Nb$_{3}$Ni$_{3}$C (No. 227); r2SCAN; mass per unit volume 8.56 g cm⁻³; formation energy ΔE$_{cp}$ relative to the most competing phases 87 meV atom⁻¹; crystal binding energy relative to isolated atoms 6.17 eV atom⁻¹; density of states at the Fermi energy 0.90 per eV per atom
Sr$_{3}$AlSb$_{3}$ (No. 64); r2SCAN; mass per unit volume 4.50 g cm⁻³; formation energy ΔE$_{cp}$ relative to the most competing phases -31 meV atom⁻¹; crystal binding energy relative to isolated atoms 3.46 eV atom⁻¹ [measured: density = 4.58 g/cm³ (orthorhombic, X-ray density)]
CuCd$_{2}$InSe$_{4}$ (No. 8); r2SCAN; mass per unit volume 5.60 g cm⁻³; formation energy ΔE$_{cp}$ relative to the most competing phases 29 meV atom⁻¹; crystal binding energy relative to isolated atoms 2.95 eV atom⁻¹
VTe$_{4}$ (No. 124); r2SCAN+rVV10; mass per unit volume 6.32 g cm⁻³; formation energy ΔE$_{cp}$ relative to the most competing phases 88 meV atom⁻¹; crystal binding energy relative to isolated atoms 3.20 eV atom⁻¹
V$_{4}$C$_{3}$ (No. 65); r2SCAN; mass per unit volume 5.77 g cm⁻³; formation energy ΔE$_{cp}$ relative to the most competing phases 64 meV atom⁻¹; crystal binding energy relative to isolated atoms 6.51 eV atom⁻¹; density of states at the Fermi energy 0.61 per eV per atom
In2TeS4 (I-4); r2SCAN+rVV10; mass per unit volume 4.38 g cm⁻³; formation energy ΔE$_{cp}$ relative to the most competing phases 227 meV atom⁻¹; crystal binding energy relative to isolated atoms 3.20 eV atom⁻¹
α-BaZn2As2 (Pnma); r2SCAN+rVV10; mass per unit volume 6.09 g cm⁻³; formation energy ΔE$_{cp}$ relative to the most competing phases -121 meV atom⁻¹; crystal binding energy relative to isolated atoms 3.18 eV atom⁻¹
K$_{3}$AlSb$_{2}$ (No. 72); r2SCAN; mass per unit volume 2.84 g cm⁻³; formation energy ΔE$_{cp}$ relative to the most competing phases -16 meV atom⁻¹; crystal binding energy relative to isolated atoms 2.45 eV atom⁻¹
L10 NiPt (No. 123); r2SCAN; mass per unit volume 16.06 g cm⁻³; formation energy ΔE$_{cp}$ relative to the most competing phases -14 meV atom⁻¹; crystal binding energy relative to isolated atoms 5.30 eV atom⁻¹; density of states at the Fermi energy 1.01 per eV per atom
Mg3O(OH)4 (P-3m1); r2SCAN+rVV10; mass per unit volume 2.66 g cm⁻³; formation energy ΔE$_{cp}$ relative to the most competing phases 17 meV atom⁻¹; crystal binding energy relative to isolated atoms 4.50 eV atom⁻¹
Mn$_{2}$CoSi (No. 119); r2SCAN; mass per unit volume 7.05 g cm⁻³; formation energy ΔE$_{cp}$ relative to the most competing phases 93 meV atom⁻¹; crystal binding energy relative to isolated atoms 4.26 eV atom⁻¹; density of states at the Fermi energy 0.24 per eV per atom
Th5SiSe4 (Immm); r2SCAN; mass per unit volume 9.40 g cm⁻³; formation energy ΔE$_{cp}$ relative to the most competing phases 13 meV atom⁻¹; crystal binding energy relative to isolated atoms 6.02 eV atom⁻¹; density of states at the Fermi energy 0.64 per eV per atom
Ag$_{4}$HfTe$_{4}$ (No. 55); r2SCAN; mass per unit volume 7.56 g cm⁻³; formation energy ΔE$_{cp}$ relative to the most competing phases 80 meV atom⁻¹; crystal binding energy relative to isolated atoms 3.31 eV atom⁻¹
UTaC$_{2}$ (No. 166); r2SCAN; mass per unit volume 14.21 g cm⁻³; formation energy ΔE$_{cp}$ relative to the most competing phases -78 meV atom⁻¹; crystal binding energy relative to isolated atoms 7.76 eV atom⁻¹; density of states at the Fermi energy 0.70 per eV per atom
Cu$_{2}$VO$_{5}$ (No. 14); r2SCAN+U+rVV10; mass per unit volume 4.29 g cm⁻³; formation energy ΔE$_{cp}$ relative to the most competing phases 104 meV atom⁻¹
MgCoGe (P4/nmm); r2SCAN+rVV10; mass per unit volume 5.74 g cm⁻³; formation energy ΔE$_{cp}$ relative to the most competing phases 2 meV atom⁻¹; crystal binding energy relative to isolated atoms 3.84 eV atom⁻¹; density of states at the Fermi energy 0.41 per eV per atom
CuZnMo$_{2}$O$_{8}$ (No. 1); r2SCAN+U; mass per unit volume 4.33 g cm⁻³; formation energy ΔE$_{cp}$ relative to the most competing phases 17 meV atom⁻¹
SnSb$_{4}$Te (No. 10); r2SCAN+rVV10; mass per unit volume 6.90 g cm⁻³; crystal binding energy relative to isolated atoms 2.84 eV atom⁻¹; density of states at the Fermi energy 0.458 per eV per atom
C$_{6}$H$_{6}$O$_{8}$N$_{4}$ (No. 2); r2SCAN+rVV10; mass per unit volume 2.11 g cm⁻³; formation energy ΔE$_{cp}$ relative to the most competing phases 562 meV atom⁻¹; crystal binding energy relative to isolated atoms 4.57 eV atom⁻¹
Ba2YNbO6 (Fm-3m); r2SCAN; mass per unit volume 6.06 g cm⁻³; formation energy ΔE$_{cp}$ relative to the most competing phases -68 meV atom⁻¹; crystal binding energy relative to isolated atoms 6.56 eV atom⁻¹ [measured: density = 6.11 g/cm³]
InBi (No. 225); r2SCAN+rVV10; mass per unit volume 8.94 g cm⁻³; formation energy ΔE$_{cp}$ relative to the most competing phases 60 meV atom⁻¹; crystal binding energy relative to isolated atoms 2.58 eV atom⁻¹; density of states at the Fermi energy 0.61 per eV per atom
Bi$_{3}$ScO$_{6}$ (No. 206); r2SCAN; mass per unit volume 8.09 g cm⁻³; formation energy ΔE$_{cp}$ relative to the most competing phases 123 meV atom⁻¹; crystal binding energy relative to isolated atoms 4.60 eV atom⁻¹
PtVO$_{4}$ (No. 109); r2SCAN+U+rVV10; mass per unit volume 8.34 g cm⁻³; formation energy ΔE$_{cp}$ relative to the most competing phases -24 meV atom⁻¹
Nb$_{2}$SiC (No. 194); r2SCAN; mass per unit volume 6.74 g cm⁻³; formation energy ΔE$_{cp}$ relative to the most competing phases 65 meV atom⁻¹; crystal binding energy relative to isolated atoms 6.90 eV atom⁻¹; density of states at the Fermi energy 0.30 per eV per atom